Hg5Se4Te (space group P3m1, No. 156) by Stillinger-Weber (force field) => volume 29.2 Å³/atom
SnCaBaO4 (space group Cmc2_1, No. 36) by GW (G0W0 from HSE06) => computed band gap 4.97 eV